{"compound": "Li3Cl2At", "space_group": "Imm2", "system": "+1.2% isotropic strain within the (001) plane", "method": "r²SCAN", "static dielectric constant ε_0": 5.6}
{"compound": "KAgO2", "space_group": "Cmcm", "method": "GGA-PBEsol", "static dielectric constant ε_0": 6.8}
{"compound": "Rb5CuSb2", "space_group": "R-3m", "method": "GGA-PBEsol", "remark": "doubtful", "static dielectric constant ε_0": 14.8}
{"compound": "Ag2MgI4", "space_group": "P-42m", "method": "r²SCAN", "static dielectric constant ε_0": 5.9}